According to DFT-r2SCAN, ordered Hf0.0625Zr0.875Ti0.0625 [Amm2, no. 38] has a saturation magnetization of 0.031 T and a spin polarisation P(E_F) of 3 %.
According to DFT-r2SCAN, MgRhSn [P-62m, no. 189] has an enthalpy of formation of -0.47 eV atom⁻¹.
At the DFT-r2SCAN level, Ca3Al2P4 [Pnnm, no. 58] shows an energy above hull (E_hull) of 0.0 meV/atom, a cohesive energy of the solid of 4.19 eV atom⁻¹ and a ρ_calc of 2.47 g/cm3. Experimentally, Ca3Al2P4 (monoclinic, C2/c) has a density of 2.474 g/cm³ (200 K, calculated from X-ray cell).
At the DFT-r2SCAN level, Ba2Zn2Si3 [Cmcm, no. 63] shows an intraband plasma frequency of 2.48 eV, a root mean square (RMS) electron velocity on the Fermi surface of 3.60 ×10⁵ m/s, a ρλ of 32.7 ×10⁻¹⁶ Ω m², a plasma frequency along the direction where it is lowest of 1.28 eV, a maximum plasma frequency of 3.18 eV and a resistivity–mean free path product along the best axis of 23.2 ×10⁻¹⁶ Ω m².
According to DFT-r2SCAN, Ti3NbAl2C2 [P3m1, no. 156] has an intraband plasma frequency of 3.12 eV, a root mean square (RMS) electron velocity on the Fermi surface of 4.03 ×10⁵ m/s, a ρλ of 22.1 ×10⁻¹⁶ Ω m², a plasma frequency along the direction where it is lowest of 1.99 eV, a maximum plasma frequency of 3.55 eV and a resistivity–mean free path product along the best axis of 17.5 ×10⁻¹⁶ Ω m².
At the r2SCAN+rVV10 level, C5H13ClN2O2 [P21, no. 4] shows a N 2p electron count per atom (filled states) of 3.9, a centroid of the occupied N 2p PDOS (E_VBM = 0) of -6.92 eV, a Cl 3p electron count per atom (filled states) of 5.7 and a centroid of the occupied Cl 3p PDOS (E_VBM = 0) of -0.39 eV.
According to DFT-r2SCAN, Rh2Pt4Cu3 [C2/m, no. 12] has a Pt–Cu nearest-neighbor distance of 2.60 Å and a Rh–Cu nearest-neighbor distance of 2.66 Å.
At the DFT-r2SCAN level, MnFe14Ge [Cmmm, no. 65] shows a V_zz(Mn) of 4.50 ×10²¹ V/m², an EFG asymmetry (Mn) of 0.18, a size of the Mn NMR quadrupolar coupling C_Q of 35.9 MHz, a highest Mn NQR frequency of 10.7 MHz, a V_zz(Ge) of 1.70 ×10²¹ V/m² and an EFG asymmetry (Ge) of 0.10.
At the DFT-r2SCAN level, NiCoSb2S2 [P21, no. 4] shows an enthalpy of formation of -0.34 eV atom⁻¹.
At the DFT-r2SCAN level, RuAsO4 [I41md, no. 109] shows an intraband plasma frequency of 0.77 eV, a root mean square (RMS) electron velocity on the Fermi surface of 1.64 ×10⁵ m/s, a ρλ of 163 ×10⁻¹⁶ Ω m², a plasma frequency along the direction where it is lowest of 0.59 eV, a maximum plasma frequency of 0.84 eV and a resistivity–mean free path product along the best axis of 140 ×10⁻¹⁶ Ω m².
According to DFT-r2SCAN, CsLiAmO3 [Cmcm, no. 63] has a size of the Li NMR quadrupolar coupling C_Q of 0.141 MHz and a highest Li NQR frequency of 0.075 MHz.
According to DFT-r2SCAN, Mg2AuZn3 [Fmmm] has a mean Bader effective charge Q_B of Mg of 1.60 e, a mean Bader effective charge Q_B of Au of -1.71 e and a mean Bader effective charge Q_B of Zn of -0.50 e.
According to DFT-r2SCAN, NaCdZn2F8 [I-4, no. 82] has a V/N of 12.3 A^3/atom.
According to r2SCAN+rVV10, Rb2AgBi [Cmcm, no. 63] has an energy above hull (E_hull) of 0.0 meV/atom, a cohesive energy of the solid of 2.23 eV atom⁻¹, a ρ_calc of 5.27 g/cm3 and a heat of formation with spin-orbit effects included of -0.376 eV atom⁻¹.
According to r2SCAN+rVV10 shifted to the HSE06 gap, C6H3B3F9K3 [P-1, no. 2] has an E_onset (direct absorption, α = 1/μm) of 5.78 eV, a calculated absorption onset energy minus bandgap of 0.01 eV, an E_onset (direct absorption, α = 10/μm) of 5.78 eV, an α_direct at λ = 589 nm of 0.00 per μm and a maximum theoretical PV efficiency for a 0.5-micrometer-thick absorber (direct absorption only) of 0.0 %.
At the DFT-r2SCAN level, Ca3Ni4Si4 [Immm, no. 71] shows an elastic tensor component C11 of 183 GPa, an elastic tensor component C12 of 47.9 GPa, an elastic tensor component C13 of 84.1 GPa, an elastic tensor component C22 of 140 GPa, an elastic tensor component C23 of 64.0 GPa and an elastic tensor component C33 of 184 GPa.
According to DFT-r2SCAN, VCoNiIr [Pmmm] has a V/N of 12.0 A^3/atom.
At the DFT-r2SCAN level, BaNbF6 [R-3m, no. 166] shows a depth of the opposite-spin VBM below the overall VBM of 5.20 eV and an opposite-spin CBM relative to the overall CBM of 0.46 eV.
At the DFT-r2SCAN level, BaAg5In [I-4m2] shows a volume-normalised absorption cross-section of a small spherical particle in water over 400–700 nm of 26 μm²/μm³ and a volume-normalised absorption cross-section of a small spherical particle in water over 700–1350 nm of 3.9 μm²/μm³.
According to DFT-r2SCAN, RaCo2N2 [I4/mcm, no. 140] has an enthalpy of formation of -0.30 eV atom⁻¹.
At the DFT-r2SCAN level, VMnFeGa [F-43m, no. 216] shows a V/N of 13.3 A^3/atom.
According to DFT-r2SCAN, AgZn3Ga12 [C2/m, no. 12] has a Ga 4p electron count per atom (filled states) of 2.1 and a band center ε_4p − E_F of occupied Ga states of -4.14 eV.
According to r2SCAN+U+rVV10, CsHg2MnI8 [P-1, no. 2] has an electronic density of states at the Fermi level N(E_F) of 0.55 per eV per atom.
According to DFT-r2SCAN, Ti4V3Mo4 [C2/m, no. 12] has an orbital-resolved DOS at E_F for Ti 3d (eV⁻¹ per Ti atom) of 0.89, an orbital-resolved DOS at E_F for V 3d (eV⁻¹ per V atom) of 0.97 and an orbital-resolved DOS at E_F for Mo 4d (eV⁻¹ per Mo atom) of 0.53.